Calculated properties

Ta diffusion along the coincidence interface of Ru(0001) with Si-terminated 3C-SiC(111), near-coincidence 4:3 cell, rotated through 30°, SiC layer under 1.4% and 1.4% in-plane strain by RPBE (remark: the same calculation in r2SCAN missed its lab check; an idealized interface) → energy of the substitutional Ta above the most stable state of Ta there 0.00 eV, energy of the pair of substitutional Ta and a vacancy on Ru sites above the most stable state of Ta there 1.94 eV